DFT results

crystal	space group	theory	calculated direct gap Eg^dir [eV]
monoclinic K8Co3O8	C2/m	HSE06 hybrid DFT	3.57